1. fcc Cu, Pt–vacancy pair, in the lowest form on its migration path: DFT-PBEsol (remark: this method missed its lab check) relaxation volume ΔV_rel 0.2 Å3
2. Ruddlesden-Popper form of Ca2HfO4, (001) film at -2% biaxial strain, space group Pbca, the ideal Ruddlesden-Popper cell's axes a ≤ b: r²SCAN+rVV10 (remark: not checked against measurements) lattice constant a 3.938 Å, unit-cell dimension b 3.938 Å, cell parameter along the c axis 12.068 Å, V_f.u. 93.58 Å3, average bond angle at the anions bridging octahedra 146.2 °
3. clean (101) facet of anatase-phase TiO2, ordered monolayer of the thiol C8H18S (R-SH → RS* + H*, R = octyl, H* on a surface anion): rev-vdW-DF2 (remark: not checked against measurements; a small difference, which magnifies errors; at one density or more, protons moved, so the layer isn't quite the equation's product) energy change per molecule added on taking the packing density from 2.58 to 3.45 per nm² (negative if energy is released) -1.2 eV, energy change per molecule added on taking the packing density from 3.45 to 5.17 per nm² (negative if energy is released) -1.3 eV
4. Sn–O bond cleavage in Sn(OH)3-OSn(OH)3 (a cluster model of SnO2) by HF2⁻ in aqueous solution, no further explicit waters, etchant at 1 mol/L, a path on which the metal first binds the new group: ωB97M-V/SMD//B3LYP-D4 (remark: this method missed its lab check; includes the metal's uptake of water; the metal may hold too few waters; with so few waters the separated reactants lie too high, so the etchant seems too reactive; forms with a further bridge, which can be much lower, were left out) free energy of the pre-reaction complex with respect to the isolated reactants at 25 °C -16.4 kJ mol⁻¹, first transition-state free energy with respect to infinitely separated reactants (tin–fluorine bond formation and hydrogen transfer, 25 °C) -9.4 kJ mol⁻¹, ΔG of the intermediate vs. separated reactants (bond intact, new ligand other than H2O on the metal, 25 °C) -60.5 kJ mol⁻¹, relative Gibbs energy of TS2 (Sn-O cleavage and H transfer, 25 °C, separated reactants = 0) 13.6 kJ mol⁻¹, ΔG of the product complex vs. separated reactants (25 °C) -76.4 kJ mol⁻¹
5. wurtzite ZnO with Be on 4.17% of the cation sites, stress-free, one quasi-random Zn46Be2O48 cell, lowest unconstrained path found for polarization reversal in 48 formula units: HSE06 on r²SCAN+rVV10 geometries calculated band gap (at the transition state) 2.7 eV
6. NiSi2, type-B ledge (close-packed, with a triangular microfacet as its riser) on the (111)-oriented surface, fluorite structure, unreconstructed, terrace ending in a whole Si-Ni-Si layer, one layer high, from the vicinal (331) surface with terraces 7.7 Å wide, second lowest-energy edge termination in PBEsol at midway chemical potentials, whose least coordinated atom is Ni with 4 neighbours, with 1 fewer Si atom per period than the crystal and its terraces would have: RPBE on rescaled PBEsol geometries (remark: the same calculation in r2SCAN+rVV10 missed its lab check) E_step per period (μ halfway between the pure-element limits) 496 meV, step energy per unit length at chemical potentials midway between the pure-element limits 128.2 meV/Å, E_step per period (Ni-rich, μ_Ni = μ of pure Ni) 262 meV, E_step per period (Si-rich, μ_Si = μ of pure Si) 731 meV
7. low-density amorphous InGaZnO4 (5.53 g/cm³), Ga atom (bonded to 4 O; 3.99 Å from the defect) at an O vacancy holding two H (charge +2; as one H on metal and a hydroxyl; the missing O was bonded to 3 In and 1 Ga; nearest metals Ga at 1.9 Å, In at 2.3 Å, In at 2.4 Å, In at 2.6 Å and In at 3.5 Å): DFT (r2SCAN) (remark: such values missed their lab check; a learned potential made the glass; includes a lasting rearrangement of the glass) nuclear quadrupole coupling constant C_Q of ⁷¹Ga 17.8 MHz, asymmetry η_Q of the quadrupole coupling tensor 0.29
8. surface reaction CH3NH2(ad) → CH3(ad) + NH2(ad) on Si-terminated TiSi2(021) (C49 phase, axis order a < c < b): r²SCAN+rVV10//rev-vdW-DF2 (remark: the same calculation in rev-vdW-DF2 missed its lab check) E_a from the adsorbed reactant 1.39 eV, transition-state energy relative to the gas-phase reactant 0.27 eV